DFT results

Formula	Method	Remark	Result
P-3m1 CaMg2As2(10-11) on F-43m AlAs(110)	r2SCAN+rVV10	-	interface separation energy 0.519 J/m²; shortest interfacial contact distance 2.59 Å; interface dipole Δ -1.20 eV
LaAlO<sub>3</sub>(110) (Pm-3m)/Y<sub>2</sub>O<sub>3</sub>(110) (Ia-3) interface	r2SCAN+rVV10	-	interface separation energy 1.63 J/m²; shortest interfacial contact distance 2.20 Å; interface dipole Δ 1.20 eV
ScAl<sub>3</sub>(110) (Pm-3m)/SrAgP(10-10) (P6<sub>3</sub>/mmc) interface	r2SCAN+rVV10	this method failed a lab check: work of separation	interface separation energy 1.40 J/m²
SrSi<sub>6</sub>N<sub>8</sub>(100) (Imm2)/CaO(100) (Fm-3m) interface	r2SCAN+rVV10	-	interface separation energy 1.67 J/m²; shortest interfacial contact distance 1.78 Å; interface dipole Δ 4.08 eV
MoO<sub>3</sub>(100) (Pnma)/KSmS<sub>2</sub>(10-14) (R-3m) interface	r2SCAN+rVV10	-	interface separation energy 0.439 J/m²; shortest interfacial contact distance 2.50 Å; interface dipole Δ 1.64 eV
Ag<sub>2</sub>ZnSnS<sub>4</sub>(001) (I-42m)/NaInS<sub>2</sub>(10-14) (R-3m) interface	r2SCAN+rVV10	-	interface separation energy 0.587 J/m²; shortest interfacial contact distance 2.76 Å; interface dipole Δ 0.444 eV
ZrO<sub>2</sub>(111) (Fm-3m)/RbDyO<sub>2</sub>(0001) (R-3m) interface	r2SCAN+rVV10	-	interface separation energy 0.283 J/m²; shortest interfacial contact distance 3.35 Å; interface dipole Δ 1.85 eV
Pnma SrCaGe(001) on P-3m1 ZrS2(0001)	r2SCAN+rVV10	-	interface separation energy 1.08 J/m²; shortest interfacial contact distance 2.79 Å; interface dipole Δ -2.84 eV
FeP<sub>2</sub>(101) (Pnnm)/NaInSe<sub>2</sub>(10-14) (R-3m) interface	r2SCAN+rVV10	-	interface separation energy 1.07 J/m²; shortest interfacial contact distance 2.55 Å; interface dipole Δ 0.674 eV
HfO<sub>2</sub>(010) (Pbca)/Rb<sub>2</sub>TeCl<sub>6</sub>(100) (Fm-3m) interface	r2SCAN+rVV10	-	interface separation energy 0.460 J/m²; shortest interfacial contact distance 2.65 Å; interface dipole Δ 2.73 eV
CuCrO<sub>2</sub>(1-102) (R-3m)/Ba<sub>3</sub>TiS<sub>5</sub>(001) (I4/mcm) interface	r2SCAN+rVV10	-	interface separation energy 0.828 J/m²; shortest interfacial contact distance 2.34 Å; interface dipole Δ 0.308 eV
BaSiO<sub>3</sub>(001) (P2<sub>1</sub>2<sub>1</sub>2<sub>1</sub>)/GeSb<sub>2</sub>Te<sub>4</sub>(0001) (R-3m) interface	r2SCAN+rVV10	-	interface separation energy 0.276 J/m²; shortest interfacial contact distance 3.02 Å; interface dipole Δ -0.300 eV
NbTe<sub>4</sub>(110) (P4/mcc)/Au(110) (Fm-3m) interface	r2SCAN+rVV10	-	interface separation energy 0.862 J/m²; shortest interfacial contact distance 2.65 Å; contact potential difference Φ(film) − Φ(substrate) -1.09 eV
In(110) (I4/mmm)/V<sub>3</sub>Sn(100) (Pm-3n) interface, coincidence cell 2	r2SCAN+rVV10	-	interface separation energy 2.09 J/m²; shortest interfacial contact distance 2.72 Å; contact potential difference Φ(film) − Φ(substrate) 0.255 eV
Cu<sub>15</sub>Si<sub>4</sub>(100) (I-43d)/ZnTe(100) (F-43m) interface	r2SCAN+rVV10	this method failed a lab check: work of separation	interface separation energy 1.04 J/m²
YOF(0001) (R-3m)/P(010) (Cmce) interface	r2SCAN+rVV10	-	interface separation energy 0.291 J/m²; shortest interfacial contact distance 3.00 Å; interface dipole Δ -0.0837 eV
Ir<sub>2</sub>P(111) (Fm-3m)/NaHF<sub>2</sub>(01-12) (R-3m) interface	r2SCAN+rVV10	this method failed a lab check: work of separation	interface separation energy 0.345 J/m²
Hf<sub>3</sub>Te<sub>2</sub>(001) (I4/mmm)/Cu(111) (Fm-3m) interface, coincidence cell 4	r2SCAN+rVV10	-	interface separation energy 0.903 J/m²; shortest interfacial contact distance 2.59 Å; contact potential difference Φ(film) − Φ(substrate) -0.867 eV
Ba<sub>4</sub>Ta<sub>2</sub>O<sub>9</sub>(0001) (P6<sub>3</sub>/m)/CuGaS<sub>2</sub>(101) (I-42d) interface	r2SCAN+rVV10	-	interface separation energy 0.676 J/m²; shortest interfacial contact distance 1.89 Å; interface dipole Δ -2.39 eV
P41212 TeO2(101) on Fm-3m PbS(100)	r2SCAN+rVV10	-	interface separation energy 0.484 J/m²; shortest interfacial contact distance 2.48 Å; interface dipole Δ -0.163 eV
P4/nmm ZrSiSe(001) on Fd-3m ZrMo2(100)	r2SCAN+rVV10	-	interface separation energy 1.90 J/m²; shortest interfacial contact distance 2.44 Å; contact potential difference Φ(film) − Φ(substrate) 1.07 eV
Pm-3m ThTe(110) on P4/mmm MnGa(001), fit 4	r2SCAN+rVV10	-	interface separation energy 2.30 J/m²; shortest interfacial contact distance 2.85 Å
Cmmm Ta5B6(111) on P63/mmc SrCuAs(10-10)	r2SCAN+rVV10	this method failed a lab check: work of separation	interface separation energy 2.00 J/m²
In(101) on top of CeO<sub>2</sub>(110)	r2SCAN+rVV10	this method failed a lab check: a work of adhesion's change between two substrates	work of interfacial separation per unit area 1.22 J/m²; effective work of adhesion min(W<sub>sep</sub>, 2γ_metal) 1.03 J/m²; equilibrium wetting angle θ<sub>eq</sub> 0 °